Simulation summary

Task: estimate the PBEsol ΔSCF on r2SCAN+rVV10 geometries result for a surface O atom (bonded to Si, and to Si of the adsorbate; 0.8 Å below the adsorbate-free surface's top heavy atom) beside reacted Si2H6 (split into H5Si2 (on O) and H (on Si)) on dried amorphous SiO2, with strained, exposed Si and 1.4 free OH per nm² (coverage 0.69 per nm²) (remark: its lab check passed, but had no case like this; one small patch, and a learned potential made the glass; the surface is metastable, as it has a lower form; other products may be lower).
Answer: core-level O 1s binding energy (from the vacuum level of the adsorbate-free surface, calibrated to one measured line) 537.63 eV and core-level O 1s binding-energy shift (relative to the substrate's own line) -0.55 eV

Task: estimate the HSE06 ΔSCF on r2SCAN+rVV10 geometries result for a surface O atom (bonded to H and 2 Al, and to Ti of the adsorbate; donating 2 H bonds to O; level with the adsorbate-free surface's top heavy atom; O-Al 1.89 to 2.00 Å, O-adsorbate Ti 2.12 Å) beside the adsorbed product of the step O-H* + TiCl4 → O-TiCl3* + HCl on surface-hydroxylated (0001) α-Al2O3 (areal density of bridging OH = 15.3 nm⁻²) (surface concentration Γ = 0.73 nm⁻²) (remark: its lab check passed, but had no case like this; the product may have lower forms).
Answer: core-level O 1s binding energy (from the vacuum level of the adsorbate-free surface, calibrated to one measured line) 536.13 eV and core-level O 1s binding-energy shift (relative to the substrate's own line) 1.97 eV

Q: What does HSE06 ΔSCF on r2SCAN+rVV10 geometries give for a surface O atom (bonded to Ga and In, and to Al of the adsorbate; 0.4 Å below the adsorbate-free surface's top heavy atom; one of 2 alike) beside the adsorbed product of the step O-H* + O-AlMe2* → (O)2AlMe* + CH4 (earlier: AlMe3 monomer binds at O-H and loses Me as CH4) on amorphous InGaZnO4 with 6.9 OH per nm² (coverage 0.86 per nm²) (remark: its lab check passed, but had no case like this; one small patch, and a learned potential made the glass; the surface is metastable, as it has a lower form; the product may have lower forms)?
A: The core-level O 1s binding energy (from the vacuum level of the adsorbate-free surface, calibrated to one measured line) is 535.41 eV and the core-level O 1s binding-energy shift (relative to the substrate's own line) is 0.87 eV.

Task: estimate the r2SCAN ΔSCF on r2SCAN+rVV10 geometries result for a surface O atom (bonded to 2 Hf, and to Hf of the adsorbate; accepting an H bond from O; 0.7 Å below the adsorbate-free surface's top heavy atom) beside reacted HfCl4 (split into Cl3Hf (on Hf and O) and Cl (on Hf)) on hydroxylated monoclinic HfO2(-111) surface (2.3 terminal OH/nm², 2.3 bridging OH/nm²) (surface concentration Γ = 0.76 nm⁻²) (remark: its lab check passed, but had no case like this; other products may be lower).
Answer: core-level O 1s binding energy (from the vacuum level of the adsorbate-free surface, calibrated to one measured line) 535.54 eV, core-level O 1s binding-energy shift (relative to the substrate's own line) 0.34 eV, initial-state part of the O 1s shift (relative to the substrate's own line) 0.19 eV and final-state (screening) part of the O 1s shift (relative to the substrate's own line) 0.15 eV